DFT results

crystal & space group & case & theory & density of states at the Fermi level [states/(eV atom)] \\
\hline
cubic CoSi$_2$ & Fm$\bar{3}$m, cubic & substrate-free layer, 1.23 nm thick, parallel to the (111) plane, 12-atomic-layer slab, Si-terminated on both sides, unrelaxed spacing of 0.77 Å to the subsurface Co layer & PBEsol on rescaled r²SCAN geometries & 0.621 \\
hexagonal TaN & P$\bar{6}$m2, hexagonal & random distribution of Cl on the N sublattice, N-site fraction 6%, overall site fraction 2.9/100 & LDA on PBEsol geometries & 0.14 \\